DFT results

1. alpha-Al$_2$O$_3$, Au dopant on an Al site (Au$_{\mathrm{Al}}$), charge 0, spin 1, about C3 symmetry, nucleus: O with 3 Al at 1.82 to 1.95 Å and 1 Au at 2.06 Å, 2.06 Å from the atom with the most spin, mean of 3 alike: hybrid DFT (HSE06) ¹⁷O isotropic hyperfine coupling constant -33.8 MHz, axial component of the ¹⁷O hyperfine tensor, (A∥ − A$_{iso}$)/2 -14.4 MHz, oxygen-17 quadrupole coupling constant (QCC) -3.73 MHz, EFG asymmetry parameter η 0.79, ∫(ρ↑ − ρ↓) dV over the atom's Voronoi cell 0.157 electrons, atomic s spin population ρ$_s$ (PAW sphere) 0.009 electrons
2. HfZrO4 (Pc), Ag on Hf's site, polar orthorhombic phase, Hf and Zr in alternate (001) planes, charge -2, spin 1/2, about C1 symmetry, nucleus: O with 1 Hf at 2.01 Å, 1 Zr at 2.10 Å and 1 Ag at 2.16 Å, 2.16 Å from the atom with the most spin: DD-PBE0 on HSE06 geometries ¹⁷O isotropic hyperfine coupling constant -53.3 MHz, axial component of the ¹⁷O hyperfine tensor, (A∥ − A$_{iso}$)/2 -20.9 MHz, oxygen-17 quadrupole coupling constant (QCC) -3.27 MHz, ∫(ρ↑ − ρ↓) dV over the atom's Voronoi cell 0.126 electrons
3. monoclinic ZrO$_2$, Ga–F complex (Ga$_{\mathrm{Zr}}$–F$_{\mathrm{O}}$), charge +1, spin 1/2, on the O site with 3 Zr at a mean 2.09 Å, about C1 symmetry, nucleus: O with 1 Ga at 2.12 Å and 2 Zr at 2.30 to 2.33 Å, with the most spin: DD-PBE0 on HSE06 geometries (remark: a lower, rearranged state exists) ¹⁷O isotropic hyperfine coupling constant -45.5 MHz, axial component of the ¹⁷O hyperfine tensor, (A∥ − A$_{iso}$)/2 -128 MHz, oxygen-17 quadrupole coupling constant (QCC) -14.2 MHz, ∫(ρ↑ − ρ↓) dV over the atom's Voronoi cell 0.877 electrons
4. antiferrodistortive SrTiO$_3$, Tc dopant on a Ti site (Tc$_{\mathrm{Ti}}$), charge 0, spin 3/2, about C1 symmetry, nucleus: O with 2 Ti at 1.88 to 2.04 Å and 2 Sr at 2.66 to 2.70 Å, 4.4 Å from the atom with the most spin: DD-PBE0 on HSE06 geometries (remark: some of the distortion may be the host's own) ¹⁷O isotropic hyperfine coupling constant -0.20 MHz, axial component of the ¹⁷O hyperfine tensor, (A∥ − A$_{iso}$)/2 -0.41 MHz, oxygen-17 quadrupole coupling constant (QCC) -0.90 MHz, ∫(ρ↑ − ρ↓) dV over the atom's Voronoi cell 0.006 electrons
5. monoclinic HfO$_2$ (No. 14), Br dopant on an O site (Br$_{\mathrm{O}}$), charge +2, spin 1/2, on the O site with 3 Hf at a mean 2.08 Å, about C1 symmetry, nucleus: O with 4 Hf at 2.17 to 2.28 Å, 4.89 Å from the atom with the most spin: r2SCAN on HSE06 geometries (remark: this charge is never the stable one; in a test radical the isotropic part was over 25% off the all-electron value) ¹⁷O isotropic hyperfine coupling constant -9.11 MHz, axial component of the ¹⁷O hyperfine tensor, (A∥ − A$_{iso}$)/2 -5.29 MHz
6. α-quartz SiO$_2$ (No. 154), Hf–As complex (Hf$_{\mathrm{Si}}$–As$_{\mathrm{Si}}$), charge 0, spin 1/2, about C1 symmetry, nucleus: O with 1 Si at 1.63 Å and 1 As at 1.75 Å, 1.75 Å from the atom with the most spin: hybrid DFT (HSE06) (remark: this charge is never the stable one) ¹⁷O isotropic hyperfine coupling constant -38.8 MHz, axial component of the ¹⁷O hyperfine tensor, (A∥ − A$_{iso}$)/2 -9.75 MHz, oxygen-17 quadrupole coupling constant (QCC) -7.41 MHz, EFG asymmetry parameter η 0.36, ∫(ρ↑ − ρ↓) dV over the atom's Voronoi cell 0.054 electrons, atomic s spin population ρ$_s$ (PAW sphere) 0.005 electrons
7. rutile GeO$_2$, Tc dopant on a Ge site (Tc$_{\mathrm{Ge}}$), charge -1, spin 1, about D2h symmetry, nucleus: O with 2 Ge at 1.84 Å and 1 Tc at 2.00 Å, 2.0 Å from the atom with the most spin, mean of 2 alike: PBEsol on HSE06 geometries ¹⁷O isotropic hyperfine coupling constant 5.02 MHz, axial component of the ¹⁷O hyperfine tensor, (A∥ − A$_{iso}$)/2 -3.33 MHz, oxygen-17 quadrupole coupling constant (QCC) 6.87 MHz, ∫(ρ↑ − ρ↓) dV over the atom's Voronoi cell 0.079 electrons
8. beta-Ga$_2$O$_3$, H–Fe complex (H$_{\mathrm{i}}$–Fe$_{\mathrm{Ga}}$), charge 0, spin 2, on the Ga site with 6 O at a mean 2.00 Å, about C1 symmetry, nucleus: O with 2 Ga at 1.80 to 1.89 Å and 1 Fe at 2.06 Å, 2.06 Å from the atom with the most spin: DD-PBE0 on HSE06 geometries ¹⁷O isotropic hyperfine coupling constant -11.2 MHz, axial component of the ¹⁷O hyperfine tensor, (A∥ − A$_{iso}$)/2 -1.75 MHz, oxygen-17 quadrupole coupling constant (QCC) -4.44 MHz, ∫(ρ↑ − ρ↓) dV over the atom's Voronoi cell 0.046 electrons
9. C (No. 227), S–O complex (S$_{\mathrm{C}}$–O$_{\mathrm{C}}$), charge +1, spin 1/2, about Cs symmetry, nucleus: O with 2 C at 1.39 Å, part of the defect, 2.02 Å from the atom with the most spin: PBEsol on HSE06 geometries ¹⁷O isotropic hyperfine coupling constant -148 MHz, axial component of the ¹⁷O hyperfine tensor, (A∥ − A$_{iso}$)/2 -12.3 MHz, oxygen-17 quadrupole coupling constant (QCC) -12.6 MHz, ∫(ρ↑ − ρ↓) dV over the atom's Voronoi cell 0.091 electrons
10. cubic Y$_2$O$_3$, Zr dopant on an Y site (Zr$_{\mathrm{Y}}$), charge 0, spin 1/2, on the Y site with 6 O at a mean 2.28 Å, about C3 symmetry, nucleus: O with 1 Zr at 2.25 Å and 3 Y at 2.29 to 2.33 Å, 2.25 Å from the atom with the most spin, mean of 3 alike: DD-PBE0 on HSE06 geometries ¹⁷O isotropic hyperfine coupling constant -2.84 MHz, axial component of the ¹⁷O hyperfine tensor, (A∥ − A$_{iso}$)/2 -1.44 MHz, oxygen-17 quadrupole coupling constant (QCC) -1.07 MHz, ∫(ρ↑ − ρ↓) dV over the atom's Voronoi cell 0.016 electrons
11. ZrSiO$_4$ (No. 141), P dopant on a Si site (P$_{\mathrm{Si}}$), charge -2, spin 1/2, about C1 symmetry, nucleus: O with 2 Zr at 1.92 to 2.02 Å, 2.67 Å from the atom with the most spin: hybrid DFT (HSE06) (remark: this charge is never the stable one) ¹⁷O isotropic hyperfine coupling constant -27.0 MHz, axial component of the ¹⁷O hyperfine tensor, (A∥ − A$_{iso}$)/2 -2.22 MHz, oxygen-17 quadrupole coupling constant (QCC) 1.30 MHz, EFG asymmetry parameter η 0.18, ∫(ρ↑ − ρ↓) dV over the atom's Voronoi cell 0.028 electrons, atomic s spin population ρ$_s$ (PAW sphere) 0.003 electrons
12. MgO (Fm-3m), Ga on Mg's site next to interstitial H, charge +1, spin 1/2, about C4v symmetry, nucleus: O with 5 Mg at 2.11 to 2.20 Å and 1 Ga at 2.12 Å, 2.56 Å from the atom with the most spin, mean of 4 alike: DD-PBE0 on HSE06 geometries (remark: this charge is never the stable one) ¹⁷O isotropic hyperfine coupling constant -79.2 MHz, axial component of the ¹⁷O hyperfine tensor, (A∥ − A$_{iso}$)/2 -12.3 MHz, oxygen-17 quadrupole coupling constant (QCC) -1.84 MHz, ∫(ρ↑ − ρ↓) dV over the atom's Voronoi cell 0.075 electrons
13. wurtzite ZnO (P63mc), Li on Zn's site next to Mg on Zn's site, charge 0, spin 1/2, about Cs symmetry, nucleus: O with 1 Li at 1.89 Å, 1 Mg at 1.93 Å and 2 Zn at 1.94 Å, 3.36 Å from the atom with the most spin: DD-PBE0 on HSE06 geometries ¹⁷O isotropic hyperfine coupling constant -1.93 MHz, axial component of the ¹⁷O hyperfine tensor, (A∥ − A$_{iso}$)/2 -3.45 MHz, oxygen-17 quadrupole coupling constant (QCC) 2.95 MHz, ∫(ρ↑ − ρ↓) dV over the atom's Voronoi cell 0.019 electrons
14. A-type La$_2$O$_3$, Cr dopant on a La site (Cr$_{\mathrm{La}}$), charge 0, spin 3/2, about Cs symmetry, nucleus: O with 1 Cr at 1.94 Å and 3 La at 2.47 to 2.54 Å, 1.94 Å from the atom with the most spin: PBEsol on HSE06 geometries ¹⁷O isotropic hyperfine coupling constant -4.80 MHz, axial component of the ¹⁷O hyperfine tensor, (A∥ − A$_{iso}$)/2 2.31 MHz, oxygen-17 quadrupole coupling constant (QCC) 1.10 MHz, ∫(ρ↑ − ρ↓) dV over the atom's Voronoi cell 0.046 electrons
15. rutile TiO2 (P42/mnm), Hg on Ti's site, charge -1, spin 1/2, about Ci symmetry, nucleus: O with 3 Ti at 1.95 to 1.96 Å, 4.55 Å from the atom with the most spin, mean of 2 alike: r2SCAN on HSE06 geometries (remark: this charge is never the stable one; in a test radical the isotropic part was over 25% off the all-electron value) ¹⁷O isotropic hyperfine coupling constant -2.78 MHz, axial component of the ¹⁷O hyperfine tensor, (A∥ − A$_{iso}$)/2 -0.91 MHz
16. HfSiO$_4$ (No. 141), La–La complex (La$_{\mathrm{Hf}}$–La$_{\mathrm{Hf}}$), charge 0, spin 1, about C1 symmetry, nucleus: O with 1 Si at 1.61 Å and 2 La at 2.35 to 2.39 Å, 5.57 Å from the atom with the most spin: r2SCAN on HSE06 geometries (remark: the defect's images may have set the spin's place; in a test radical the isotropic part was over 25% off the all-electron value) ¹⁷O isotropic hyperfine coupling constant -15.1 MHz, axial component of the ¹⁷O hyperfine tensor, (A∥ − A$_{iso}$)/2 -20.8 MHz
17. Si$_2$N$_2$O (No. 36), N–C complex (N$_{\mathrm{O}}$–C$_{\mathrm{N}}$), charge +1, spin 1/2, about C1 symmetry, nucleus: O with 2 Si at 1.61 to 1.62 Å, 4.95 Å from the atom with the most spin: PBEsol on HSE06 geometries ¹⁷O isotropic hyperfine coupling constant -1.91 MHz, axial component of the ¹⁷O hyperfine tensor, (A∥ − A$_{iso}$)/2 -0.28 MHz, oxygen-17 quadrupole coupling constant (QCC) -4.99 MHz, ∫(ρ↑ − ρ↓) dV over the atom's Voronoi cell 0.002 electrons